Computed values

At the r2SCAN+rVV10 level, MoW₂Te₂Se₄ (P3m1) shows an enthalpy of formation of -0.45 eV atom⁻¹.
At the r2SCAN+rVV10 level, YbCa₂SrSb₂O (I4mm) shows an enthalpy of formation of -1.87 eV atom⁻¹.
According to r2SCAN, Sr4Pd2Pt (R-3m) has an enthalpy of formation of -0.58 eV atom⁻¹.
At the r2SCAN level, ordered Hf₀.₅Zr₀.₅Fe₂ (F4̄3m) shows an enthalpy of formation of -0.23 eV atom⁻¹.
According to r2SCAN+rVV10, BiNiHf (Pmma) has an enthalpy of formation of -0.40 eV atom⁻¹.
According to r2SCAN, TiPaTlO₅ (C2/c) has an enthalpy of formation of -3.06 eV atom⁻¹.
According to r2SCAN, Sn₂Mg₅ (Ibam) has an enthalpy of formation of -0.14 eV atom⁻¹.
According to r2SCAN, SrMgZn2Ga (I4mm) has an enthalpy of formation of -0.23 eV atom⁻¹.